Simulation summary

formula  symmetry  theory  result
rhombohedral FrBiTe$_2$  R$\bar{3}$m, No. 166  r2SCAN+rVV10  number of 6s electrons per bismuth atom in filled states 2.0; centre of gravity of the occupied Bi 6s states with respect to the top of the valence band -10.10 eV; number of 6p electrons per bismuth atom in filled states 2.5; number of 5s electrons per tellurium atom in filled states 1.8; centre of gravity of the occupied Te 5s states with respect to the top of the valence band -9.87 eV; number of 5p electrons per tellurium atom in filled states 4.7
orthorhombic YOsB$_4$  Pbam, No. 55  DFT (r2SCAN)  modulus of rigidity 194 GPa; modulus of elasticity 460 GPa; Poisson's ratio σ 0.19; density ρ 8.74 g/cm3; bulk modulus 244 GPa; A^U 0.05
tetragonal Ca$_4$Ag$_2$O  I4/mmm, No. 139  DFT (r2SCAN)  intraband plasma frequency 3.08 eV; Fermi velocity v$_F$ (rms) 5.89 ×10⁵ m/s; bulk resistivity × electron mean free path 33.5 ×10⁻¹⁶ Ω m²; smallest principal plasma frequency 1.30 eV; highest plasma frequency ω$_p$ in any direction 3.66 eV; ρλ product along the best axis 24.7 ×10⁻¹⁶ Ω m²
orthorhombic LaRh$_2$O$_5$  Pnma, No. 62  DFT (r2SCAN)  total magnetic moment per atom 0.12 Bohr magnetons per atom
TbGa3  Pm-3m  DFT (r2SCAN)  unscreened Drude plasma frequency ħω_p 7.10 eV; lowest-energy plasmon 14.32 eV; −ε′/ε″ (633 nm) 0.36; solar absorptivity of the opaque material 29 %; luminous transmittance T$_{lum}$ for a 10 nm thin film 12 %; interband ε$_2$ averaged over 800–2500 nm 29
monoclinic La$_4$GeBi  P2$_1$/m, No. 11  DFT (r2SCAN)  maximum sphere-projected spin moment 0.25 μB; stabilization energy of the best altermagnetic state over the best competing magnetic state -27 meV per magnetic atom
cubic BaCaZrSnO$_6$  F$\bar{4}$3m, No. 216  r2SCAN shifted to the HSE06 gap  refractive index extrapolated to infinite wavelength 1.97; optical permittivity ε$_{opt}$ 3.88; n at 589 nm 2.01; constringence 39; photon energy at which the direct absorption coefficient reaches 1 μm⁻¹ 5.96 eV; calculated absorption onset relative to the band gap 0.32 eV
monoclinic Pa$_2$Se$_5$  C2/c, No. 15  r2SCAN+rVV10  Pa–Se nearest-neighbor distance 2.74 angstrom
monoclinic Co$_3$GeSb$_5$  P2/m, No. 10  DFT (r2SCAN)  DOS at E$_F$ 0.11 per eV per atom
tetragonal Rb$_3$TiCl$_4$F$_2$  I4/mmm, No. 139  hybrid DFT (HSE06)  calculated band gap 3.70 eV
trigonal Hf$_3$Co$_8$In  P3m1, No. 156  DFT (r2SCAN)  V/N 13.7 A^3/atom
tetragonal MoPdPt$_6$  P4/mmm, No. 123  DFT (r2SCAN)  formation energy from the elements -0.20 eV per atom
AgZn6Ga12  R-3  DFT (r2SCAN)  number of 4d electrons per silver atom in filled states 9.7; silver 4d band centre (filled states only, Fermi level at zero) -5.54 eV; number of 3d electrons per zinc atom in filled states 9.9; zinc 3d band centre (filled states only, Fermi level at zero) -7.82 eV; number of 4s electrons per gallium atom in filled states 1.3; gallium 4s band centre (filled states only, Fermi level at zero) -6.16 eV
hexagonal Cu$_3$Au$_3$Ga  P6$_3$/m, No. 176  DFT (r2SCAN)  calculated SOC-corrected band gap 0.00 eV
tetragonal CsTlPbBi$_2$  I$\bar{4}$m2, No. 119  r2SCAN+rVV10  bismuth 6p band centre (filled states only, Fermi level at zero) -2.36 eV
cubic U$_4$Os$_7$Ge$_6$  Im$\bar{3}$m, No. 229  DFT (r2SCAN)  intraband plasma frequency 2.15 eV; Fermi velocity v$_F$ (rms) 1.66 ×10⁵ m/s; bulk resistivity × electron mean free path 21.5 ×10⁻¹⁶ Ω m²; current spin polarisation P -25 %